Simulation summary

According to PBE+D3, ordered CdS0.75Se0.25 (space group Amm2, No. 38) has a highest zone-centre vibration of the computed cell of 284.1 cm⁻¹.
At the PET-OMAD-S (machine-learned potential) level, a two-dimensional crystal of ordered SiSe0.25S1.75 shows a highest zone-centre vibration of the computed cell of 600.7 cm⁻¹ and an energy of mixing from SiS2 and SiSe2 as such sheets of 1.745 meV/atom.
At the SevenNet-l3i5 (machine-learned potential) level, Ir6YLuB3C (space group P-6m2, No. 187) shows a highest zone-centre vibration of the computed cell of 747.6 cm⁻¹.
According to Stillinger-Weber (force field), ordered Cd0.75Hg0.25Te (space group P-43m, No. 215) has a highest zone-centre vibration of the computed cell of 198.9 cm⁻¹ and an energy of mixing from CdTe and HgTe in the F-43m structure of 0.017 meV/atom.
At the DFT (LDA) level, ordered Al0.25In0.5Ga0.25As (space group P-42m, No. 111) shows a highest zone-centre vibration of the computed cell of 341.8 cm⁻¹ and an energy of mixing from In3GaAs4 and Al3GaAs4 in the P-43m structure of 8.042 meV/atom.
According to r2SCAN+rVV10, MoMgPb2O6 (space group I4/m, No. 87) has a highest zone-centre vibration of the computed cell of 801.0 cm⁻¹.
According to MACE-MPA-0+D3(BJ) (machine-learned potential), Ba2SrCaSn4O12 (space group I4/mmm) has a highest zone-centre vibration of the computed cell of 786.6 cm⁻¹.
According to DFT-r2SCAN, HgTe (space group F-43m, No. 216) has a highest zone-centre vibration of the computed cell of 127.5 cm⁻¹.
At the PBE+D3(BJ) level, In4As3P (space group P-43m) (remark: doubtful) shows a highest zone-centre vibration of the computed cell of 291.2 cm⁻¹.
According to DFT-PBEsol, natisite-type TiLi2SiO5 has a highest zone-centre vibration of the computed cell of 987.0 cm⁻¹.
At the DFT-PBEsol level, a two-dimensional crystal of Bi3SbO4Br4 shows a highest zone-centre vibration of the computed cell of 519.3 cm⁻¹.
According to DFT-PBEsol, TaCu3Se2S2 (space group Cmm2, No. 35) has a highest zone-centre vibration of the computed cell of 407.0 cm⁻¹ and an energy of mixing from Cu3TaSe4 and Cu3TaS4 in the P-43m structure of -3.915 meV/atom.
At the PET-OMAD-S (machine-learned potential) level, Ge2Hf3SiN8 (space group Pm, No. 6) shows a highest zone-centre vibration of the computed cell of 930.6 cm⁻¹.
At the MACE-MPA-0 (machine-learned potential) level, RuTiSrBaO6 (space group P4mm, No. 99) shows a highest zone-centre vibration of the computed cell of 641.4 cm⁻¹.
According to MACE-MPA-0+D3(BJ) (machine-learned potential), Cs2H4AsPO8 (space group Pm, No. 6) has a highest zone-centre vibration of the computed cell of 2849 cm⁻¹.
At the PET-OMat-S (machine-learned potential) level, Hf3Si3N8 (space group Pm, No. 6) shows a highest zone-centre vibration of the computed cell of 976.6 cm⁻¹.
According to PW91, AlInN2 (space group P4/mmm) has a highest zone-centre vibration of the computed cell of 615.5 cm⁻¹.
At the DFT-r2SCAN level, HfZrO4 (space group I41/a) shows a highest zone-centre vibration of the computed cell of 712.2 cm⁻¹ and an energy of mixing from ZrO2 and HfO2 in the P42/nmc structure of 0.419 meV/atom.
According to MACE-MPA-0 (machine-learned potential), ordered Mo0.5W0.5O3 (space group P4mm, No. 99) has a highest zone-centre vibration of the computed cell of 964.4 cm⁻¹.
At the SevenNet-0 (machine-learned potential) level, ordered Al2Zr0.5Ti0.5O5 (space group Amm2, No. 38) shows a highest zone-centre vibration of the computed cell of 837.1 cm⁻¹.
According to MACE-MPA-0 (machine-learned potential), TiHfZrGeO8 (space group Pm, No. 6) has a highest zone-centre vibration of the computed cell of 946.3 cm⁻¹ and an energy of mixing from ZrTi2GeO8 and ZrHf2GeO8 in the Pm structure of 1.840 meV/atom.
According to SevenNet-l3i5 (machine-learned potential), Mg2SnGe5O8 (space group Pm) has a highest zone-centre vibration of the computed cell of 541.3 cm⁻¹.
At the PET-OMat-S (machine-learned potential) level, ordered YSc0.5In0.5GaN3 (space group Cm, No. 8) shows a highest zone-centre vibration of the computed cell of 616.4 cm⁻¹.
According to MACE-MPA-0 (machine-learned potential), KNaTaNbO6 (space group Pmm2) has a highest zone-centre vibration of the computed cell of 862.0 cm⁻¹.
According to DFT-r2SCAN, Y4As2S3 (space group P-6m2, No. 187) has a highest zone-centre vibration of the computed cell of 375.9 cm⁻¹.
At the SevenNet-l3i5 (machine-learned potential) level, Nb3HfN4 (space group Pm-3m, No. 221) shows a highest zone-centre vibration of the computed cell of 485.2 cm⁻¹.
According to PET-MAD-S 1.6 (machine-learned potential), Cd2MgK3F9 (space group P-3m1, No. 164) has a highest zone-centre vibration of the computed cell of 545.7 cm⁻¹.
At the Stillinger-Weber (force field) level, ordered Zn0.5Hg0.5Te (space group P-4m2, No. 115) shows a highest zone-centre vibration of the computed cell of 260.1 cm⁻¹ and an energy of mixing from HgTe and ZnTe in the F-43m structure of 8.040 meV/atom.
At the DFT-PBEsol level, ordered Sr1.5Ca0.5PbTiO6 (space group P-4, No. 81) shows a highest zone-centre vibration of the computed cell of 735.9 cm⁻¹.
According to PET-MAD-S 1.6 (machine-learned potential), ScBN2 (space group P3m1) has a highest zone-centre vibration of the computed cell of 1242 cm⁻¹.
According to DFT-PBEsol, B4Sb3P (space group P-43m) has a highest zone-centre vibration of the computed cell of 666.4 cm⁻¹ and an energy of mixing from BP and BSb in the F-43m structure of 87.97 meV/atom.
At the DFT-PBE level, AgCuI2 (space group P-4m2, No. 115) shows a highest zone-centre vibration of the computed cell of 122.3 cm⁻¹.